formula  symmetry  case  theory  result
SrInSn  P63mc  temperature: 300  self-consistent phonons (a learned potential corrected by r2SCAN, on DFT's structure as the potential relaxed it when warm)  static frequency of the softest supercell mode at 300 K from SCPH with an r2SCAN-corrected MLIP 21 cm-1; lowest static phonon frequency among unit-cell-doubling modes at 300 K from SCPH using an r²SCAN-corrected interatomic potential 29 cm-1; static SCPH frequency of the lowest zone-center optical mode at 300 K using an r2SCAN-corrected MLIP 49 cm-1; anharmonicity measure σ including zero-point motion at 300 K from SCPH with an r2SCAN-corrected potential 0.54; SCPH volume V at T = 300 K with an interatomic potential corrected to the r2SCAN level 32.87 Å3/atom; SCPH phonon free energy at 300 K using a machine-learned potential corrected to r2SCAN -68.6 meV atom⁻¹
trigonal Ti6MgCa5O18  #143  temperature: 300  self-consistent phonons (a learned potential corrected by r2SCAN, on DFT's structure as the potential relaxed it when warm)  static frequency of the softest supercell mode at 300 K from SCPH with an r2SCAN-corrected MLIP 51 cm-1; lowest static phonon frequency among unit-cell-doubling modes at 300 K from SCPH using an r²SCAN-corrected interatomic potential 51 cm-1; static SCPH frequency of the lowest zone-center optical mode at 300 K using an r2SCAN-corrected MLIP 94 cm-1; static frequency of the lowest zone-center optical phonon, if polar, at 300 K (SCPH, r2SCAN-corrected potential) 94 cm-1; anharmonicity measure σ including zero-point motion at 300 K from SCPH with an r2SCAN-corrected potential 0.25; SCPH volume V at T = 300 K with an interatomic potential corrected to the r2SCAN level 11.29 Å3/atom